First-principles data

trigonal Ca$_2$SF$_2$ [P$\bar{3}$m1, No. 164], under +3% shear between [0001] and [1$\bar{1}$00] by r2SCAN+D4 => static relative permittivity 8.6
rhombohedral LiSc$_2$BiO$_6$ [R3, No. 146] by r2SCAN+D3(BJ) => static relative permittivity 15.6